Calculated properties

At the r2SCAN+U level, Li2CrV3O8 in C2/m shows a swelling on filling with Mg of 1.0 %, a mean voltage on filling with Mg of 1.50 V, a mean binding energy of Mg in the voids of 3.00 eV per atom, a Mg atoms taken up per formula unit of 1 and an energy above rivals once filled with Mg of 64 meV per atom.